We ran r²SCAN+rVV10 on Cs4Nb20S41 (R3m) and found that its calculated VBM–CBM gap is 0.00 eV.

We ran r²SCAN+rVV10 on Ag4TeO5 (C2/c) and found that its calculated VBM–CBM gap is 0.17 eV.

When LiIn5Se4S4 (P-42m) is calculated with HSE06 with spin-orbit coupling, the calculated VBM–CBM gap is 2.02 eV.

When TlGeS (P-3m1) is calculated with DFT-HSE06, the calculated VBM–CBM gap is 0.38 eV.